First-principles data

MgNi2P2 (I4/mmm), (100) surface, 11.5 Å film / HSE06 / near-Fermi-level density of states (DOS, window half-width ≈ 0.2 eV) 0.291 states/eV per atom
(010) WTi3O8 surface (No. 71), 9.8 Å film / HSE12s / computed band gap 0.00 eV
Zr3Nb2MoN6 (No. 156), Ti at the Nb position (TiNb) (site 2 of 2), 1 in 8 / PET-OMat-S (machine-learned potential) / substitution energy -1.10 eV
ordered GaP0.75Sb0.25 (No. 121), N at the P position (NP) (site 2 of 2), 1 in 12 / HSE06 / computed largest Eg near the Fermi energy 1.413 eV / computed electronic gap between occupied and empty levels 1.413 eV